DFT results

According to DFT (r2SCAN), one additional F atom incorporated in an amorphous WN matrix (in one cell, at the highest saddle of the easiest endless path, with nearby atoms W 1.99, W 2.13, W 2.14, N 2.26, N 2.27 Å away, without zero-point energy) (remark: not checked against measurements; a cell of the glass isn't fully settled; for H in metallic glasses such barriers are mostly above the measured ones; a learned potential made the glass) has an activation energy of permeability (per atom, from F2 gas) of -0.19 eV and a diffusion activation energy ED of 2.65 eV.